First-principles data

MoSeTe/MoSe2 bilayer was studied in r2SCAN+rVV10 with HSE06 band edges, where its electron barrier from the lower sheet into the upper equals 0.365 eV.
Within r2SCAN+rVV10 with HSE06 band edges, In2Se3-tet/GeSe bilayer is found to have an electron barrier from the lower sheet into the upper of -0.826 eV.
Within r2SCAN+rVV10 with HSE06 band edges, HfNCl/ZrNI bilayer is found to have an electron barrier from the lower sheet into the upper of 0.087 eV.
SnSe2/WTeSe bilayer was studied in r2SCAN+rVV10 with HSE06 band edges, where its electron barrier from the lower sheet into the upper equals -1.042 eV.
WTeSe on MoSeS was studied in r2SCAN+rVV10 with HSE06 band edges, where its electron barrier from the lower sheet into the upper equals 0.417 eV.
InSe/Mo0.25W0.75Te2 bilayer was studied in r2SCAN+rVV10 with HSE06 band edges, where its electron barrier from the lower sheet into the upper equals -0.417 eV.